First-principles data

crystal	system	theory	longest Sb–X distance (X = first-shell neighbor) [Å]	relative change in the (001) interplanar spacing [%]
orthorhombic Sb2S3	+1.5% biaxial strain in the (001) plane	r2SCAN+D3(BJ)	2.852	-1.187